First-principles data

We ran DFT-r2SCAN on BaFeGa3 in Pm-3m and found that its small-sphere absorption in water over the 400–700 nm range is 11 μm²/μm³ and its small-sphere absorption in water over the 700–1350 nm range is 3.4 μm²/μm³.
We ran DFT-r2SCAN on Ba4SrAu4 in C2/m and found that its small-sphere absorption in water over the 400–700 nm range is 62 μm²/μm³ and its small-sphere absorption in water over the 700–1350 nm range is 7.3 μm²/μm³.
When Sr2LaAg3 in Cmmm is calculated with DFT-r2SCAN, the small-sphere absorption in water over the 400–700 nm range is 32 μm²/μm³ and the small-sphere absorption in water over the 700–1350 nm range is 11 μm²/μm³.
When MoSi$_{2}$ in Pnma is calculated with DFT-r2SCAN, the small-sphere absorption in water over the 400–700 nm range is 3.8 μm²/μm³ and the small-sphere absorption in water over the 700–1350 nm range is 1.5 μm²/μm³.
We ran DFT-r2SCAN on La$_{3}$Pt$_{7}$B$_{2}$ in R-3m and found that its small-sphere absorption in water over the 400–700 nm range is 15 μm²/μm³ and its small-sphere absorption in water over the 700–1350 nm range is 4.7 μm²/μm³.
When AgAu$_{5}$Sb$_{6}$ in C2/m is calculated with DFT-r2SCAN, the small-sphere absorption in water over the 400–700 nm range is 9.0 μm²/μm³ and the small-sphere absorption in water over the 700–1350 nm range is 1.8 μm²/μm³.
We ran DFT-r2SCAN on Sr$_{3}$Pt$_{4}$Ga$_{2}$ in C2/m and found that its small-sphere absorption in water over the 400–700 nm range is 19 μm²/μm³ and its small-sphere absorption in water over the 700–1350 nm range is 7.4 μm²/μm³.
We ran DFT-r2SCAN on CaLa in P-3m1 and found that its small-sphere absorption in water over the 400–700 nm range is 26 μm²/μm³ and its small-sphere absorption in water over the 700–1350 nm range is 5.8 μm²/μm³.
When Mg4IrAu3 in P4/mmm is calculated with DFT-r2SCAN, the small-sphere absorption in water over the 400–700 nm range is 14 μm²/μm³ and the small-sphere absorption in water over the 700–1350 nm range is 2.6 μm²/μm³.
We ran DFT-r2SCAN on ZrTiAuIn in P4mm and found that its small-sphere absorption in water over the 400–700 nm range is 17 μm²/μm³ and its small-sphere absorption in water over the 700–1350 nm range is 6.4 μm²/μm³.
We ran DFT-r2SCAN on Ca$_{2}$Cu$_{3}$ZnAs$_{4}$ in P-4m2 and found that its small-sphere absorption in water over the 400–700 nm range is 12 μm²/μm³ and its small-sphere absorption in water over the 700–1350 nm range is 9.2 μm²/μm³.
When BaRh$_{2}$Sn in P6$_{3}$/mmc is calculated with DFT-r2SCAN, the small-sphere absorption in water over the 400–700 nm range is 19 μm²/μm³ and the small-sphere absorption in water over the 700–1350 nm range is 5.6 μm²/μm³.
When Bi3Sb2Te2 in C2/m is calculated with r2SCAN+rVV10, the small-sphere absorption in water over the 400–700 nm range is 10 μm²/μm³ and the small-sphere absorption in water over the 700–1350 nm range is 2.7 μm²/μm³.
We ran DFT-r2SCAN on ZrPd$_{2}$Pt in Cmcm and found that its small-sphere absorption in water over the 400–700 nm range is 8.3 μm²/μm³ and its small-sphere absorption in water over the 700–1350 nm range is 3.1 μm²/μm³.
We ran DFT-r2SCAN on Mg$_{2}$Ni$_{3}$P in P6$_{3}$/mmc and found that its small-sphere absorption in water over the 400–700 nm range is 16 μm²/μm³ and its small-sphere absorption in water over the 700–1350 nm range is 6.0 μm²/μm³.
When La$_{2}$CuAu in P2$_{1}$/m is calculated with DFT-r2SCAN, the small-sphere absorption in water over the 400–700 nm range is 28 μm²/μm³ and the small-sphere absorption in water over the 700–1350 nm range is 5.2 μm²/μm³.